{"compound": "intermetallic Mg₈AgZn₂", "space_group": "#12", "method": "r²SCAN", "main component V_zz of the EFG tensor at Ag [×10²¹ V/m²]": -3.03, "quadrupole asymmetry parameter for silver": 0.57, "main component V_zz of the EFG tensor at Zn [×10²¹ V/m²]": 1.95, "quadrupole asymmetry parameter for zinc": 0.65, "magnitude of the Zn quadrupole coupling constant [MHz]": 5.75, "maximum zinc nuclear quadrupole resonance (NQR) frequency [MHz]": 1.61}
{"compound": "cesium lead oxide Cs₂PbO₃", "space_group": "#63", "method": "r²SCAN", "main component V_zz of the EFG tensor at Cs [×10²¹ V/m²]": -5.93, "quadrupole asymmetry parameter for cesium": 0.30, "magnitude of the Cs quadrupole coupling constant [MHz]": 0.491, "maximum cesium nuclear quadrupole resonance (NQR) frequency [MHz]": 0.104, "main component V_zz of the EFG tensor at Pb [×10²¹ V/m²]": -15.8, "quadrupole asymmetry parameter for lead": 0.73}